Computed values

wurtzite AlN (space group P63mc), Mg on Al's site next to a vacancy of Al, charge -1, spin 3/2, about Cs symmetry, nucleus: Al with 4 N at 1.86 to 1.89 Å, 5.01 Å from the atom with the most spin, mean of 2 alike by HSE (remark: the isotropic part lacks core polarization) → ²⁷Al principal hyperfine constant Aii (smallest in magnitude) -8.47 MHz, principal ²⁷Al hyperfine coupling of second-largest magnitude -9.47 MHz, largest-magnitude principal component of A(²⁷Al) -9.62 MHz
the reaction AlH2(Cp)* → AlH2* + (Cp)* on Al-terminated Ni2Al3(10-11) by r2SCAN+rVV10//rev-vdW-DF2 (remark: the same calculation in rev-vdW-DF2 missed its lab check; an earlier saddle may be higher; no saddle was found on the path) → peak energy of the proposed reaction pathway with respect to the gaseous reactant -2.29 eV
alpha-Al₂O₃, Zr–La complex (ZrAl–LaAl), charge +2, spin 1/2, about C1 symmetry, nucleus: O with 4 Al at 1.83 to 1.97 Å, 2.73 Å from the atom with the most spin by HSE → ¹⁷O isotropic hyperfine coupling constant -4.17 MHz, axial component of the ¹⁷O hyperfine tensor, (A∥ − A_iso)/2 -4.85 MHz, oxygen-17 quadrupole coupling constant (QCC) 2.16 MHz, η 0.66, Voronoi atomic spin population ρ 0.026 electrons, integrated s spin density inside the atomic PAW sphere 0.001 electrons
amorphous 2:1:3 indium-gallium-zinc oxide, O atom (bonded to 2 In and 2 Zn at 1.97 to 2.28 Å), defect-free, melt-quenched sample 6 by r²SCAN (remark: such values missed their lab check; a learned potential made the glass) → ¹⁷O quadrupolar coupling constant C_Q 2.56 MHz, quadrupole asymmetry parameter η 0.52
amorphous indium silicon oxide (In:Si = 14:1 in atomic ratio) with interstitial hydrogen, N = 152 atoms, sample 3 by HSE06 + transition-state theory with r2SCAN prefactors (remark: a learned potential made the glass; the activation energy is too high, to judge by measurements on In-Ga-Zn oxides) → log10 of the defect diffusion coefficient in cm²/s for charge state +1 at 100 °C -18.4, log10 of the defect diffusion coefficient in cm²/s for charge state +1 at 200 °C -14.8, log10 of the defect diffusion coefficient in cm²/s for charge state +1 at 300 °C -12.4, log10 of the defect diffusion coefficient in cm²/s for charge state +1 at 400 °C -10.8
ordered Hf₀.₅Zr₀.₅O₂ (space group Pc), H–Al complex (Hᵢ–Al_Zr), polar orthorhombic phase, Hf and Zr in alternate (001) planes, charge +1, spin 1/2, about C1 symmetry, nucleus: O with 1 Zr at 2.04 Å, 1 Hf at 2.11 Å and 1 O at 2.28 Å, with the most spin by r2SCAN on HSE06 geometries (remark: a lower, rearranged state exists; in a test radical the isotropic part was over 25% off the all-electron value) → ¹⁷O isotropic hyperfine coupling constant -74.3 MHz, axial component of the ¹⁷O hyperfine tensor, (A∥ − A_iso)/2 -89.7 MHz
Al_Ta at the (112̄1) twin boundary of WC-type TaN, one solute per 0.66 nm² of boundary area by r²SCAN (remark: not checked against measurements) → min E_seg vs. substitutional solute in bulk TaN (E_seg < 0: segregation favored) -1.43 eV
clean In-adatom InN(0001)-(2×2) surface, neutral S atom on N's site, surface cell area 1.30 nm² by HSE06-D3(BJ)//r2SCAN+rVV10 (remark: r2SCAN+rVV10 missed its lab check; the polar slab has an unscreened field) → segregation energy, 6th atomic layer → 2nd atomic layer (negative = favourable) -1.21 eV, energy of the atom in the fourth layer relative to the sixth layer -0.34 eV
reaction of adsorbed Ni(tmeda)Cl₂ with adsorbed Si to give adsorbed Ni(tmeda)Cl and adsorbed SiCl on Ni(111), tmeda: tetramethylethylenediamine by harmonic transition-state theory on rev-vdW-DF2 (remark: this method missed its lab check on barriers; the path may rise further; only an estimate, as no saddle converged) → log10 of the forward rate constant in site⁻¹ s⁻¹ at 200 °C and unit coverages 13.0, log10 of the forward rate constant in site⁻¹ s⁻¹ at 300 °C and unit coverages 13.1, log10 of the forward rate constant in site⁻¹ s⁻¹ at 400 °C and unit coverages 13.1, log10 of the reverse rate constant in s⁻¹ at 300 °C, per site at unit coverages 3.1
otherwise clean GaAs(111)A-2×2, reaction AsH2C(CH3)3(g) + CH3* → AsHC(CH3)3* + CH4(g) (exchange with a surface group; the molecule's H atom bonds to the surface group's C atom, and the rest of the molecule stays on the surface) at a surface Ga atom, adjacent As-H group, surface supercell of 1.66 nm² by r2SCAN+rVV10 → zero-point energy correction to the activation energy from the adsorbed state -0.08 eV, zero-point correction to ETS, with the separated reactants as the zero of energy -0.06 eV, ZPE correction to the adsorption energy of the unreacted adsorbed state 0.02 eV, ΔE_ZPE of the overall reaction, from separated reactants to separated products 0.04 eV
amorphous 5:1:6 indium-gallium-zinc oxide, pristine by HSE06 on r2SCAN geometries (remark: such values missed their lab check; a learned potential made the glass) → site- and sample-averaged magnitude of the quadrupolar coupling C_Q for ¹⁷O (7 quenched samples) 3.09 MHz, average magnitude of the ¹⁷O quadrupole coupling constant C_Q, lowest of 7 melt-quenched structures 2.79 MHz, highest per-sample mean magnitude of the ¹⁷O nuclear quadrupole coupling constant C_Q across 7 quenched samples 3.22 MHz, sample-to-sample 1σ of the mean ¹⁷O quadrupolar coupling strength C_Q, 7 quenched samples 0.15 MHz, mean size of the quadrupole coupling C_Q of ⁶⁷Zn, mean over 7 quenched samples 21.2 MHz, minimum mean magnitude of the ⁶⁷Zn nuclear quadrupole coupling constant C_Q over 7 quenched samples 20.6 MHz
Cl loss from SiCl₄* to form SiCl₃* and Cl* on the Si-terminated (111) facet of C54-type TiSi₂ already bearing 17.6 Ti adatoms per nm², 1.36 nm² surface supercell by RPBE//rev-vdW-DF2 (remark: no saddle, as the path falls straight to the products; a reactant or product has no intact minimum; further bonds break past the saddle) → peak energy of the proposed reaction pathway with respect to the gaseous reactant 0.05 eV
the aqueous cleavage of the Si-O bond of Si(OH)2F-OSiH3 (a cluster model of SiO2) by H3PO4, 1 further explicit water, etchant at 1 mol/L, associative path by DLPNO-CCSD(T)/CBS//B3LYP-D4 plus ωB97M-V/SMD solvation (remark: this method missed its lab check) → G_rel of the reactant complex (RC) at 25 °C, with the infinitely separated reactants set to zero 13.9 kJ/mol, G(TS1) − G(separated reactants) for Si–O formation at 25 °C 36.0 kJ/mol, G_rel of the 1st intermediate (adduct, T = 25 °C, referenced to separated reactants) 32.0 kJ/mol, relative Gibbs energy of TS2 (hydrogen transfer, 25 °C, separated reactants as zero) 67.5 kJ/mol, Gibbs energy ΔG of the 2nd intermediate (addition complex) relative to the infinitely separated reactants at 25 °C 60.1 kJ/mol, ΔG(separated reactants → product complex) at 25 °C 29.7 kJ/mol
α-cristobalite SiO₂(101) slab bearing 4.9 single silanols (≡Si-OH) per square nanometer of surface, band of the antisymmetric C-H stretch of CH3 bonded to O (2 modes per cell) at the reacting site after the step O-HfCl3* + MeOH → O-HfCl2(OMe)* + HCl (earlier: HfCl4 binds at O-H and loses Cl as HCl), 1.6 nm² supercell by r2SCAN+rVV10 (remark: not checked against measurements; the product may have lower forms) → integrated IR absorption intensity per cell, polarised along the surface normal 9.2 km/mol
β-Si3N4(0001) with 6.0 NH2 and 6.0 NH per nm², band of the rock of CH3 bonded to C (mixed with the rock of CH2 bonded to C and N; the lower in wavenumber of 2 such; one mode per cell) at the reacting site before the step N-Hf(NH2)(NEtMe)2* + NH3 → N-Hf(NH2)2(NEtMe)* + HNEtMe (earlier: Hf(NEtMe)4 binds at N-H and loses NEtMe as HNEtMe, then NH3 replaces the grafted group's NEtMe with NH2, releasing HNEtMe), 1.5 nm² cell by r2SCAN+rVV10 → portion of the band attributable to the stated motion 46 %
amorphous In-Zn oxide (In:Zn = 1:2), O atom (bonded to 2 In and 2 Zn at 1.97 to 2.25 Å) (the higher in coupling of 2 such), defect-free, quenched sample 4 by HSE06 on r2SCAN geometries (remark: such values missed their lab check; a learned potential made the glass) → ¹⁷O quadrupolar coupling constant C_Q -3.36 MHz
zinc- and oxygen-doped cubic rocksalt Al₀.₆₇Sc₀.₃₃N (4.17% of cation sites and 4.17% of anion sites, respectively), σ = 0, single SQS configuration, Al₃₀Sc₁₆Zn₂N₄₆O₂ by DFT-LDA (remark: not checked against measurements) → unit-cell parameter a 4.186 angstrom
clean Al(111) + 7.3 O/nm², recoil ejection of AlO from the surface, 11.66 eV outward recoil normal to the surface applied to all of AlO including shared ligands, one trajectory, 8 Al-Al, 1 Al-O, 2 O-Al bonds to the surface, Al 0.70 Å below the highest atom, A = 0.83 nm², T = 0 K by r2SCAN molecular dynamics → change in potential energy ΔU at t = 7.49 fs 0.92 eV, change in potential energy ΔU at t = 15.02 fs 2.09 eV, change in potential energy ΔU at t = 22.64 fs 3.33 eV, change in potential energy ΔU at t = 32.08 fs 4.73 eV, change in potential energy ΔU at t = 43.81 fs 5.70 eV, change in potential energy ΔU at t = 56.53 fs 6.27 eV
BN (space group F4̄3m), substitutional Fe on the B site (FeB), charge +1, atom: B with 4 N at 1.54 to 1.57 Å, 2.6 Å from the defect by r²SCAN → ground-state q_Bader(B) 2.19 e, change in B Bader charge relative to the perfect crystal 0.00 e
reaction SiH₄* → SiH₃* + H* on Si-terminated NiSi₂(111) precovered with 5.2 CH₂CHCH₂ per nm², 1.15 nm² surface supercell by r2SCAN+rVV10//rev-vdW-DF2 (remark: not checked against measurements; the surface itself rearranges; the layer has a lower arrangement that the search missed; the search may have missed a lower arrangement of the layer) → reaction energy for separately adsorbed reactants and products -0.86 eV
dissociation of adsorbed H₂O₂ into 2 adsorbed OH on Mo(110) with 1.7 preadsorbed C₆H₆ per nm², 1.75 nm² surface supercell by harmonic transition-state theory on RPBE//rev-vdW-DF2 (remark: no saddle, as the path falls straight to the products; may be too fast, as any rise to the separated fragments isn't counted; a reactant or product has no intact minimum) → log10 of the reverse rate constant in s⁻¹ at 300 °C, per site at unit coverages -25.8
amorphous In-Zn oxide (In:Zn = 1:5), In atom (bonded to 6 O; 3.59 Å from the defect) at an O vacancy holding two H (charge +2; as one H on metal and a hydroxyl; the missing O was bonded to 4 Zn; nearest metals Zn at 1.7 Å, Zn at 2.0 Å, Zn at 2.2 Å, Zn at 2.6 Å and In at 3.1 Å) by LAK on r2SCAN geometries (remark: such values missed their lab check, which had only other elements; a learned potential made the glass; includes a lasting rearrangement of the glass; the sign means little, as η is near 1) → C_Q(¹¹⁵In) 87 MHz
freestanding Hf₀.₅Zr₀.₅O₂ membrane with (100) faces and 6 cation layers, derived from the polar oIII polymorph (Pca2_1), polar axis c, Hf and Zr in alternating planes, 1×2 cell, bare, doped with 2 In for Hf and 1 O vacancy per 51 Å² cell, dopants in the outermost cation layer at the face with the lower vacuum level before doping by r2SCAN+rVV10 (remark: this method missed its lab check; the doped film is only metastable; the doped film is only metastable with the dopants in the middle; includes a rearrangement of a face with the dopants in the middle) → segregation energy of In from the film's middle, negative if favorable -0.634 eV per In
zinc-blende AlAs (space group F4̄3m), substitutional W on the Al site (WAl), charge state +1, 2 unpaired electrons by PBEsol (partly with r2SCAN force constants) + T-matrix (remark: not checked against measurements; the defect's scattering is probably a little low; a charged defect's resonance can depend on the cell's size; leaves out scattering by the defect's spin or reorientation) → lowest resonant phonon-scattering frequency, sharp or broad, from the scattering phase shifts 1.9 THz
gas-phase reaction Ni(acac)2 + SiH₂I₂ → Ni(acac)I + SiH₂IOC(CH₃)(CHC(CH₃)(O)), acac: acetylacetonate by ωB97M-V//ωB97X-D3(BJ) (remark: not checked against measurements; a ground state's spin is unsure) → ΔrH(298 K) 7.4 kJ/mol, reaction free energy ΔG at 100 °C and 1 bar 2.7 kJ/mol, reaction free energy ΔG at 200 °C and 1 bar 1.4 kJ/mol, reaction free energy ΔG at 300 °C and 1 bar 0.2 kJ/mol, reaction free energy ΔG at 400 °C and 1 bar -1.1 kJ/mol
amorphous SiO2 on amorphous InGaZnO4, O atom (bonded to 2 O at 1.40 to 1.41 Å with an angle of 107°; bonded to the added O; 6.2 Å into the amorphous InGaZnO4 from the other interface) at interstitial O (charge +2; 6.2 Å into the amorphous InGaZnO4 from the interface) in a stack by r2SCAN ΔSCF on HSE06 geometries (remark: atoms' shifts narrowly missed their lab check; one small model of the interface; includes a wider rearrangement of the stack; an unsure alignment; atoms move off their sites) → O 1s CLS vs. the same atom with the defect absent 5.42 eV
monoclinic ZrO₂, F–Nb complex (Fᵢ–Nb_Zr), charge +1, spin 1/2, about C1 symmetry, nucleus: Zr with 7 O at 2.05 to 2.28 Å, 3.03 Å from the atom with the most spin by DD-PBE0 on HSE06 geometries (remark: a lower, rearranged state exists; the isotropic part is numerically unsure by about 3 MHz; the isotropic part lacks core polarization) → ⁹¹Zr isotropic hyperfine coupling constant 4.03 MHz
bixbyite In2O3 (space group Ia-3), Zr on In's site next to interstitial O, charge 0, spin 1/2, on the In site with 6 O at a mean 2.19 Å, about C1 symmetry, nucleus: O with 1 Zr at 2.01 Å, 1 O at 2.09 Å and 1 In at 2.10 Å, part of the defect and with the most spin by HSE (remark: this charge is never the stable one) → ¹⁷O isotropic hyperfine coupling constant -48.0 MHz, axial component of the ¹⁷O hyperfine tensor, (A∥ − A_iso)/2 -92.0 MHz, oxygen-17 quadrupole coupling constant (QCC) -9.41 MHz, η 0.49, Voronoi atomic spin population ρ 0.573 electrons, integrated s spin density inside the atomic PAW sphere 0.010 electrons
N₂H₄(ads) on CO-precovered Ru(0001) with a CO areal density of 9.8 × 10^14 cm⁻², 1.02 nm² surface supercell by rev-vdW-DF2 (remark: this method missed its lab check on clean surfaces) → Ead (negative = bound) -2.27 eV, change in E_ads with respect to the pristine surface (positive = less strongly bound) -0.53 eV
amorphous In-Ga oxide (In:Ga = 2:1), O atom (of a hydroxyl; neighbours Ga at 2.18 Å (which has 6 O), In at 2.22 Å (5 O), In at 2.45 Å (6 O); H at 0.967 Å; 0.97 Å from the defect) at an O vacancy holding two H (charge +2; as one H on metal and a hydroxyl; the missing O was bonded to 2 In and 1 Ga; nearest metals Ga at 1.9 Å, In at 2.2 Å, In at 2.2 Å, In at 3.4 Å and In at 3.7 Å) by LAK on r2SCAN geometries (remark: such values missed their lab check; a learned potential made the glass) → ¹⁷O quadrupolar coupling constant C_Q -6.89 MHz, quadrupole asymmetry parameter η 0.43
one Cd atom on defect-free freestanding single-layer GaSe by r2SCAN+rVV10 (remark: this method missed its lab check) → E_sheet + E_free atom − E_sheet+atom at the most stable site 0.16 eV, energy at the penetration transition state, referenced to the free atom 2.06 eV, adsorption energy at the most stable site relative to bulk Cd, negative if more stable than the bulk 1.16 eV, formation energy of the pass-through transition state, referenced to bulk Cd 3.39 eV
amorphous In-Zn oxide (In:Zn = 1:3), O atom (neighbours Zn at 1.89 Å (which has 4 O), Zn at 1.93 Å (4 O), Zn at 2.09 Å (4 O), In at 2.11 Å (5 O)), defect-free, quenched sample 6, 1 eV broadening, energy scale calibrated to ZnO's measured peak by r2SCAN with a full core hole (remark: such values missed their lab check; a learned potential made the glass) → O K-edge onset energy (σ = 0.25 Mb) 531.94 eV, O K-edge absorption centroid position in the 528–548 eV window 538.96 eV, location of the 1st of 3 maxima in the O K-edge absorption cross-section 534.0 eV, O K-edge absorption peak energy (2nd of 3 peaks) 538.9 eV, O K-edge XAS peak energy E_peak (3rd of 3) 543.2 eV